First-principles data

[r2SCAN on r2SCAN+rVV10 geometries] normal-density amorphous SiO₂ generated by bond switching, one NH3 molecule (remark: not checked against measurements; the glass is a bond-switching model; in some cells a lower path may be missing): activation energy for permeation, from the gas phase to the top of the easiest path through the glass (median of 5 cells) = 0.62 eV, 5-cell median of the bottleneck energy on the easiest diffusion path through the glass, relative to the most stable site = 1.10 eV
[r2SCAN+rVV10] porous OSG low-k dielectric (SiCOH) with Si:CH3 = 3:2 (represented by Si₂₇C₁₈O₄₅H₅₄), one N2 molecule, at the bottleneck of one simulation cell, centered 2.98 Å from the nearest atom of the unperturbed glass, shortest guest–host contact N···H 2.96 Å (remark: not checked against measurements; the glass is a bond-switching model; what the saddle joins is unconfirmed; a lower path may be missing; the top is approximate, as no saddle converged): Ea for permeation (highest transition state on the easiest route through the glass vs. the free gas) = -0.11 eV, diffusion barrier (highest point on the lowest-barrier path through the glass, relative to the lowest-energy site) = 0.08 eV, zero-point energy (ZPE) correction to the energy barrier for permeation = 0.01 eV
[r2SCAN+rVV10] amorphous SiOC (9 at.% C, no H, modeled as Si₄₂C₁₀O₆₄), one Kr atom, closest guest–host pair Kr···O at 2.66 Å, in one cell's bottleneck, bounded by a ring of 9 Si plus 9 O and centred 2.46 Å from the nearest atom of the glass without the guest (remark: not checked against measurements; the glass is a bond-switching model): Ea for permeation (highest transition state on the easiest route through the glass vs. the free gas) = 0.86 eV, diffusion barrier (highest point on the lowest-barrier path through the glass, relative to the lowest-energy site) = 1.19 eV, zero-point energy (ZPE) correction to the energy barrier for permeation = 0.02 eV
[PBE0-D3(BJ) on r2SCAN+rVV10 geometries] OH-containing amorphous SiO₂ (OH/Si molar ratio 1/6, cell composition Si₃₆O₇₅H₆), one Ar atom (remark: not checked against measurements; the glass is a bond-switching model): activation energy for permeation, from the gas phase to the top of the easiest path through the glass (median of 5 cells) = 1.02 eV, 5-cell median of the bottleneck energy on the easiest diffusion path through the glass, relative to the most stable site = 1.27 eV